DFT results

LDA gives Al4Ga4N2As5P in Cm (remark: doubtful: it includes the strain energy of another functional's geometry) an energy relative to the composition-weighted average of Ga2Al2NP3 and Ga2Al2NAs3 in their Cm forms of 9.042 meV per atom.